{"compound": "Sr2Ge", "space_group": "Fm-3m", "method": "r2SCAN+rVV10", "net magnetic moment [μB per atom]": 0.00}
{"compound": "KBaPt2P2", "space_group": "P21", "method": "GGA-PBE", "net magnetic moment [μB per atom]": 0.00}
{"compound": "NaGd2F7", "space_group": "C2", "method": "GGA-PBE", "net magnetic moment [μB per atom]": 0.00}
{"compound": "KMnO2", "space_group": "Cmcm", "method": "r2SCAN+U+rVV10", "net magnetic moment [μB per atom]": 0.00}
{"compound": "MgFeF5", "space_group": "C2/c", "method": "r2SCAN+U", "net magnetic moment [μB per atom]": 0.00}
{"compound": "Ca2InN", "space_group": "Cmcm", "method": "r2SCAN meta-GGA", "net magnetic moment [μB per atom]": 0.00}
{"compound": "brucite magnesium dihydroxide", "space_group": "P-3m1", "method": "r2SCAN meta-GGA", "net magnetic moment [μB per atom]": 0.00}
{"compound": "HgIn2Se4", "space_group": "I-4", "method": "r2SCAN+rVV10", "net magnetic moment [μB per atom]": 0.00}
{"compound": "ThBC", "space_group": "Cmcm", "method": "rev-vdW-DF2", "net magnetic moment [μB per atom]": 0.00}
{"compound": "Zn2Al3CrO8", "space_group": "R-3m", "method": "r2SCAN+U", "net magnetic moment [μB per atom]": 0.00}
{"compound": "Zn4TlAs3", "space_group": "Amm2", "method": "r2SCAN meta-GGA", "net magnetic moment [μB per atom]": 0.00}
{"compound": "BeHBr", "space_group": "P21/c", "method": "r2SCAN+rVV10", "net magnetic moment [μB per atom]": 0.00}
{"compound": "BaSrMn4As4", "space_group": "P4/mmm", "method": "r2SCAN meta-GGA", "net magnetic moment [μB per atom]": 0.00}
{"compound": "NaLiIr2Ga4", "space_group": "P4/mmm", "method": "GGA-PBE", "net magnetic moment [μB per atom]": 0.00}
{"compound": "NiMn6Cl14", "space_group": "P-3", "method": "r2SCAN+U+rVV10", "net magnetic moment [μB per atom]": 1.33}
{"compound": "Ba2Ca2As2O", "space_group": "I4/mmm", "method": "r2SCAN+rVV10", "net magnetic moment [μB per atom]": 0.00}
{"compound": "Cu5Be3Zn2", "space_group": "P4/mmm", "method": "r2SCAN meta-GGA", "net magnetic moment [μB per atom]": 0.00}
{"compound": "KSr3NbO6", "space_group": "R-3c", "method": "r2SCAN meta-GGA", "net magnetic moment [μB per atom]": 0.00}
{"compound": "potassium manganese chloride", "space_group": "P6322", "method": "r2SCAN+U", "net magnetic moment [μB per atom]": 0.00}
{"compound": "TbHf2B6", "space_group": "P6/mmm", "method": "GGA-PBE", "remark": "4f moments left out", "net magnetic moment [μB per atom]": 0.00}
{"compound": "Ni9O10", "space_group": "P-1", "method": "r2SCAN+U", "net magnetic moment [μB per atom]": 0.00}
{"compound": "ordered K0.25Li0.75Br", "space_group": "P63mc", "method": "r2SCAN meta-GGA", "net magnetic moment [μB per atom]": 0.00}
{"compound": "Ce2B3C2", "space_group": "Cmmm", "method": "GGA-PBE", "net magnetic moment [μB per atom]": 0.00}
{"compound": "Ca(ClO4)2", "space_group": "I-4", "method": "r2SCAN meta-GGA", "net magnetic moment [μB per atom]": 0.00}
{"compound": "S4I", "space_group": "P21", "method": "r2SCAN+D4", "net magnetic moment [μB per atom]": 0.00}
{"compound": "NbVF7", "space_group": "R3", "method": "r2SCAN+U", "net magnetic moment [μB per atom]": 0.33}
{"compound": "CeSc3Al4", "space_group": "R-3m", "method": "r2SCAN meta-GGA", "net magnetic moment [μB per atom]": 0.00}
{"compound": "Na2Hg(CO3)2", "space_group": "R-3", "method": "HSE06 hybrid DFT", "net magnetic moment [μB per atom]": 0.00}
{"compound": "Li2BeSi", "space_group": "P63/mmc", "method": "GGA-PBE", "net magnetic moment [μB per atom]": 0.00}
{"compound": "Li2CoF5", "space_group": "C2/c", "method": "r2SCAN+U", "net magnetic moment [μB per atom]": 0.00}
{"compound": "Mg4Ni2GeO8", "space_group": "I4/mmm", "method": "r2SCAN+U", "net magnetic moment [μB per atom]": 0.00}
{"compound": "TmBiO3", "space_group": "R3c", "method": "r2SCAN meta-GGA", "remark": "4f moments left out", "net magnetic moment [μB per atom]": 0.00}